Calculated properties

Task: estimate the GGA-PBEsol result for Al6P5As (P3m1, no. 156).
Answer: static dielectric constant ε0 10.7

Q: What does r2SCAN meta-GGA give for Ba2SrTi3O9 (Pm, no. 6) (+1.2% isotropic strain within the (001) plane)?
A: The distance from Ba to its farthest first-shell neighbor is 2.901 Å and the perpendicular strain ε⊥ along the (001) normal is -1.445 %.

Q: What does PET-OMat-S (machine-learned potential) give for WHfO4 (Cmmm, no. 65) (remark: doubtful: it relaxed to a cell whose proportions differ from the given one's by over 8%)?
A: The cell volume per atom is 12.6 A^3/atom.

Q: What does DFT-LDA give for K2ClBr (R-3m)?
A: The theoretical minimum direct energy gap is 4.511 eV.

Q: What does r2SCAN+rVV10 give for Ba3SrTaNbSe9 (P3m1, no. 156)?
A: The theoretical bandgap energy is 0.25 eV.

Q: What does MACE-MPA-0 (machine-learned potential) give for a free-standing 2D crystal of MoTe2 (both in-plane lattice constants changed by -1%)?
A: The min. optical phonon freq. at Γ (imag. as negative) is 110.3 cm-1.

Task: estimate the WC result for zinc-blende Si0.5Ge0.5.
Answer: cell volume per atom 21.4 A^3/atom

Q: What does TPSS give for ordered Zr0.5Ti0.5Ge2O6 (C2, no. 5) (remark: doubtful: it includes the strain energy of another functional's geometry)?
A: The E_form is -2.12 eV/atom.

Q: What does GGA-PBE give for Ga2AlAs3 (P3m1, no. 156)?
A: The E_form is -0.39 eV/atom.

Task: estimate the GGA-PBEsol result for Ba2FeNbO6 (P4/mmm, no. 123) (+3% isotropic strain within the (001) plane) (remark: not the ground state).
Answer: perpendicular strain ε⊥ along the (001) normal -2.902 %

Task: estimate the MACE-MPA-0+D3(BJ) (machine-learned potential) result for NaLaTe2 (R-3m, no. 166).
Answer: VRH shear modulus G 18.29 GPa, VRH Young's modulus 45.15 GPa, C11 60.63 GPa, C12 16.91 GPa, C13 16.84 GPa and C33 38.20 GPa

Task: estimate the GGA-PBE result for a free-standing 2D crystal of As2STe2 (remark: doubtful).
Answer: harmonic mean of the directional hole effective masses 0.435 m_0